How well do first-principles methods describe Chevrel-type NaMo6S8?

Band gap: calculated: PBEsol 0.00 eV; r2SCAN 0.00 eV | lab: 0 eV (Chevrel, a metal, no gap)